{"formula": "orthorhombic Ni₄Co₂P₃", "sg": "Amm2", "xc": "LAK", "remark": "doubtful: it includes the strain energy of another functional's geometry", "ΔH_mix relative to Ni₂P (P6̄2m) and Co₂P (P6̄2m) [meV/atom]": 2.333}